DFT results

Q: What does PBEsol give for the band of the O-H stretch of weakly hydrogen-bonded OH bonded to Si (the lower in wavenumber of 2 such; 2 modes per cell) at the reacting site before the step O-H* + MoCl5 → O-MoCl4* + HCl on hydroxylated (101) face of α-cristobalite SiO₂ with 4.9 OH nm⁻² present as single silanols (simulation cell of 1.6 nm²) (remark: such values missed their lab check in r2SCAN+rVV10)?
A: The intensity-weighted band centre (harmonic) is 3492 cm-1.

Task: estimate the r²SCAN+rVV10 result for a gain peak (mostly the O-H stretch of OH bonded to two Hf) in the infrared difference spectrum (after less before, reacting groups only, field normal to the surface, 20 cm-1 line width) of the step O-H* + MoO2Cl2 → O-MoO2Cl* + HCl on amorphous HfO₂ slab bearing 6.7 OH per square nanometer of surface (simulation cell of 1.2 nm²) (remark: such values missed their lab check in r2SCAN+rVV10; one small patch, and a learned potential made the glass; the product may have lower forms).
Answer: ω_harm 3796 cm-1

Task: estimate the rev-vdW-DF2 result for the band of the antisymmetric Si-Cl stretch of Cl bonded to Si (one mode per cell) at the reacting site after the step SiH2Cl2(g) → SiHCl2* + H* (at an adatom and the nearest rest atom (bare Si and bare Si)) on clean Si(111)-(2×2) adatom surface (simulation cell of 1.5 nm²) (remark: the product may have lower forms).
Answer: ω_harm 537 cm-1

Q: What does rev-vdW-DF2 give for the band of the O-H stretch of weakly hydrogen-bonded OH bonded to Ga (one mode per cell) at the reacting site before the step O-SiH2(NHtBu)* + H2O → O-SiH2(OH)* + tBuNH2 (earlier: SiH2(NHtBu)2 binds at O-H and loses NHtBu as tBuNH2) on amorphous InGaZnO₄ slab bearing 6.9 OH per square nanometer of surface (simulation cell of 1.2 nm²) (remark: such values missed their lab check in r2SCAN+rVV10; one small patch, and a learned potential made the glass)?
A: The ω_harm is 3683 cm-1.

Q: What does r²SCAN+rVV10 give for the band of the antisymmetric N-H stretch of NH2 bonded to Hf (the lower in wavenumber of 2 such; one mode per cell) at the reacting site after the step N-H* + N-Hf(NH2)3* → (N)2Hf(NH2)2* + NH3 (earlier: HfCl4 binds at N-H and loses Cl as HCl, then NH3 replaces the grafted group's Cl with NH2, releasing HCl (three times)) on (0001)-oriented β-Si₃N₄ with 6.0 NH₂ and 6.0 NH surface species per nm² (simulation cell of 1.5 nm²) (remark: such values missed their lab check in r2SCAN+rVV10; the product may have lower forms)?
A: The ω_harm is 3538 cm-1, the Morse-corrected vibrational frequency is 3379 cm-1 and the harmonic band position after H → D exchange is 2603 cm-1.

Q: What does rev-vdW-DF2 give for the band of the antisymmetric deformation of CH3 bonded to Ga (4 modes per cell) at the reacting site after the step GaMe3 → GaMe2* + Me* on Ru(0001) with no preadsorbed species (simulation cell of 1.0 nm²) (remark: such values missed their lab check in r2SCAN+rVV10; the product may have lower forms)?
A: The intensity-weighted band centre (harmonic) is 1380 cm-1.

Task: estimate the rev-vdW-DF2 result for the band of the rock of CH3 bonded to N (mixed with the antisymmetric N-C stretch of CH3 bonded to N; the 2nd highest in wavenumber of 3 such; 10 modes per cell) at the reacting site after the step Hf(NMe2)4 → Hf(NMe2)3* + NMe2* on bare GaN(10-10) (1.0 nm² cell) (remark: the product may have lower forms).
Answer: intensity-weighted band centre (harmonic) 1111 cm-1